DFT-r2SCAN gives monoclinic Zr2V4Co3N3 in No. 15 a volume of 11.7 Å³ per atom. DFT-r2SCAN gives tetragonal MnFeIr2 in No. 123 a volume of 13.5 Å³ per atom. DFT-r2SCAN predicts that monoclinic Zr2Ir2SbAs in No. 6 has a volume of 20.2 Å³ per atom. DFT-r2SCAN predicts that hexagonal SrFe3Ge2 in No. 194 has a volume of 17.7 Å³ per atom.